First-principles data

Q: What does transition-state theory on r²SCAN+rVV10 give for Si2Cl6 adsorbed on a full inhibitor layer of butanethiol (bound by BuSH → C4H9* + S* + ½ H2; 2.7 per nm²) on W (110), bare (simulation cell cross-section 1.48 nm²) (remark: not checked against measurements; with estimated vibrations)?
A: The Arrhenius activation energy of molecular desorption (400 °C) is 0.51 eV, the log10 of the prefactor of molecular desorption in s⁻¹ (400 °C) is 16.9, the log10 of the rate constant of molecular desorption in s⁻¹ (250 °C) is 11.9 and the log10 of the rate constant of molecular desorption in s⁻¹ (400 °C) is 13.0.

Task: estimate the transition-state theory on ωB97M-V//r²SCAN+rVV10 result for isopropoxodimethylaluminium adsorbed on a full inhibitor layer of (dimethylamino)trimethylsilane (bound by SiMe3(NMe2) + H* → SiC3H9* + C2H7N; 2.8 per nm²), less one molecule per cell, on a-SiO₂ (4.1 OH/nm²) (simulation cell cross-section 1.45 nm²) (remark: not checked against measurements; one patch of a glass that a learned potential made; the slab has a lower form; with estimated vibrations).
Answer: Arrhenius activation energy of molecular desorption (250 °C) 1.13 eV, log10 of the rate constant of molecular desorption in s⁻¹ (150 °C) 6.6, log10 of the rate constant of molecular desorption in s⁻¹ (250 °C) 9.2 and log10 of the rate constant of molecular desorption in s⁻¹ (350 °C) 10.9

Task: estimate the transition-state theory on optB88-vdW//r²SCAN+rVV10 result for bis(ethylcyclopentadienyl)ruthenium adsorbed on a full inhibitor layer of benzoic acid (bound by PhCOOH + NH2* → C7H5O2* + NH3; 4.3 per nm²) on a-Si₃N₄ slab terminated by NH₂ (4.3 nm⁻²) and NH (4.3 nm⁻²) (simulation cell cross-section 1.16 nm²) (remark: not checked against measurements; one patch of a glass that a learned potential made; the slab has a lower form; with estimated vibrations).
Answer: Arrhenius activation energy of molecular desorption (250 °C) 0.81 eV, log10 of the rate constant of molecular desorption in s⁻¹ (150 °C) 8.6, log10 of the rate constant of molecular desorption in s⁻¹ (250 °C) 10.4 and log10 of the rate constant of molecular desorption in s⁻¹ (350 °C) 11.7

Q: What does transition-state theory on r²SCAN+rVV10 give for MoO2Cl2 adsorbed on a full inhibitor layer of ethanol (bound by EtOH + OH* → C2H5O* + H2O; 4.1 per nm²), less one molecule per cell, on a-TiO₂ (4.1 OH/nm²) (simulation cell cross-section 1.46 nm²) (remark: not checked against measurements; one patch of a glass that a learned potential made; with estimated vibrations)?
A: The Arrhenius activation energy of molecular desorption (400 °C) is 1.48 eV, the log10 of the prefactor of molecular desorption in s⁻¹ (400 °C) is 17.9, the log10 of the rate constant of molecular desorption in s⁻¹ (250 °C) is 3.6, the log10 of the rate constant of molecular desorption in s⁻¹ (400 °C) is 6.8 and the log10 of the rate constant of molecular desorption in s⁻¹ (550 °C) is 8.8.